Simulation summary

rock-salt NTi, -3% biaxial strain parallel to (001) by revPBE (remark: without LO-TO splitting) => highest Γ-point phonon frequency 585 1/cm
WMoS4, sheet by DFT-LDA => ionization potential 6.05 eV
B2 MgY (Pm-3m) by PET-OMat-S (machine-learned potential) (remark: without LO-TO splitting) => highest Γ-point phonon frequency 220 1/cm
BiGa2LaO6 (P4/mmm, #123) by GGA-PBE => mean atomic volume 12.0 A^3/atom
diamond cubic Sn, +0.5% biaxial strain parallel to (001) by GGA-PBEsol => calculated Eg 0.00 eV [measured: unstrained Sn (α, Fd-3m): band gap = 0.0 eV (0 K)]
Pb3SnTi2O9 (P4mm) by GGA-PBE => volumetric mass density 7.482 g/cm3, mean nearest-neighbour distance 2.035 angstrom, length of lattice vector a 3.862 angstrom, mean distance between the tin site and the 5 closest atoms 2.051 angstrom
cuprite Cu2O, +2.4% biaxial strain parallel to (110) by DFT-LDA => electron band mass 1.05 m0 [measured: unstrained Cu2O (cuprite, Pn-3m): electron mass = 0.99 m_e (polaron mass, before polaron correction)]
Fe2O4Pb (Cc, #9), [010]–[001] shear strain: +0.75% by GGA-PBE => net spin moment 0.00 μB/atom